{"compound": "gas-phase dissociative ionization e⁻ + Mo(CO)3(PMe3) → Mo(CO)3⁺ + PMe3 + 2 e⁻", "method": "ωB97M-V//ωB97X-D3(BJ)", "remark": "not checked against measurements; far from the other functionals", "0 K thermochemical limit for the reaction [eV]": 9.42}
{"compound": "gas-phase dissociative electron attachment e⁻ + Ge(vinyl) → Ge⁻ + C2H3", "method": "B2GP-PLYP-D3(BJ)//ωB97X-D3(BJ)", "remark": "not checked against measurements", "0 K thermochemical limit for the reaction [eV]": 1.90}